Computed values

Compound; Space group; Method; Remark; Energy of mixing ΔE_mix (reference states: HgZnSnS4 and HgZnSnSe4, both in space group I-4) [meV per atom]
monoclinic HgZnSnSe2S2; C2, #5; HSE; doubtful: it includes the strain energy of another functional's geometry; 2.352